DFT results

Ir4Co, (0001) film, about 11 Å thick ({111} on the underlying cubic axes), with Rh for the outermost Ir
functional: DFT (PBEsol)
computed VBM–CBM gap: 0.00 eV

Sr₂NiPdSe₄ in C2/m
functional: evGW0@r2SCAN
computed VBM–CBM gap: 0.70 eV

Pb3Sn2Se5 in R-3m, (11-20) surface, 8.5 Å film
functional: HSE12
computed VBM–CBM gap: 1.53 eV

MoAl in Fd-3m
functional: r2SCAN+D3(BJ)-ATM
computed VBM–CBM gap: 0.00 eV

ZrFeSb in P6₃mc
functional: PBEsol+DMFT
computed VBM–CBM gap: 0.00 eV

NbSe2Br2 in C2/m
functional: HISS+SOC
computed VBM–CBM gap: 2.23 eV

CuSbS in Pnma, (010) slab, film thickness 5.9 Å
functional: r2SCAN+D3(BJ)
computed VBM–CBM gap: 0.59 eV

MgTiO₃ in P-1, (100) slab, film thickness 10.0 Å
functional: hybrid DFT (HSE06)
computed VBM–CBM gap: 5.22 eV
measured: bulk MgTiO3 (geikielite, R-3): band gap 3.7 eV

Cd₂HgTe₃ in Pmn2₁, (100) slab, film thickness 4.6 Å
functional: hybrid DFT (HSE06)
computed VBM–CBM gap: 2.43 eV

Cu₆Al in R-3m
functional: DFT (PBEsol)
computed VBM–CBM gap: 0.00 eV

Hf₂TaSe₃Te₃ in Cm, sheet, 2-layer slab
functional: HSE06+D3(BJ)
computed VBM–CBM gap: 0.00 eV

MoVC₂ in P-3m1
functional: DFT (PBEsol)
computed VBM–CBM gap: 0.00 eV

TiAu2Al in Fm-3m, (110) surface, 9.0 Å film
functional: DFT (PBEsol)
computed VBM–CBM gap: 0.00 eV

UBi2O6 in P-3m1, (10-11) surface, 9.5 Å film
functional: HISS
computed VBM–CBM gap: 3.73 eV

CaHf₄Zn₅ in P4/mmm, (110) slab, film thickness 7.0 Å
functional: HSEsol
computed VBM–CBM gap: 0.00 eV

Bi2In3SbTe9 in Cm, sheet, 2 layers
functional: DFT-LDA
remark: doubtful: the gap is so narrow that the bands may be crossed or inverted
computed VBM–CBM gap: 0.10 eV

Zr₂RuRh in Amm2
functional: r2SCAN+rVV10
computed VBM–CBM gap: 0.00 eV

Au₄Sn₂Bi₃ in C2/m
functional: HSE12s
computed VBM–CBM gap: 0.00 eV

BaTlSb in P6₃mc, (11-20) slab, film thickness 9.7 Å
functional: vdW-DF3-opt2
computed VBM–CBM gap: 0.77 eV

CaGa₂SiN₄ in I-42m, (100) slab, film thickness 7.4 Å
functional: GW (G₀W₀@r2SCAN)
computed VBM–CBM gap: 1.58 eV

CoNiCu3 in R3m, (11-20) surface, 3.7 Å film
functional: HISS
computed VBM–CBM gap: 0.00 eV

Ca3Pd2Ag in P4/mmm, (110) surface, 10.0 Å film
functional: hybrid DFT (HSE06)
computed VBM–CBM gap: 0.00 eV

BaRhPt₂Ga₄ in R-3m, (10-10) slab, film thickness 6.1 Å
functional: DFT (PBEsol)
computed VBM–CBM gap: 0.00 eV

MgPt₅Al₂ in I4/mmm, (100) slab, film thickness 8.0 Å
functional: hybrid DFT (HSE06)
computed VBM–CBM gap: 0.00 eV

BeGeN₂, (110) film, roughly 7 angstroms thick, using the ordered phase's crystallographic axes, outermost beryllium atoms replaced by calcium
functional: HISS+SOC
computed VBM–CBM gap: 2.53 eV

Al₁₂Si in Im-3, (001) slab, film thickness 11.4 Å
functional: hybrid DFT (HSE06)
computed VBM–CBM gap: 0.00 eV

Cs₂ZnSnTe₄ in I-42m, (100) slab, film thickness 13.5 Å
functional: DFT (r2SCAN)
computed VBM–CBM gap: 1.48 eV

PtSbSe in Pmn2₁, (010) slab, film thickness 10.3 Å
functional: optB88-vdW
computed VBM–CBM gap: 0.00 eV

TiRu5Al4 in P4/mmm, (110) surface, 6.4 Å film
functional: HISS
computed VBM–CBM gap: 0.00 eV

Cu7In6 in R-3m
functional: hybrid DFT (HSE06)
computed VBM–CBM gap: 0.00 eV

PbSnSe₂ in R-3m, (11-20) slab, film thickness 8.5 Å
functional: hybrid DFT (HSE06)
computed VBM–CBM gap: 1.24 eV

Zr₃Nb₂N₅ in C2/m, (110) slab, film thickness 12.0 Å
functional: hybrid DFT (HSE06)
computed VBM–CBM gap: 0.00 eV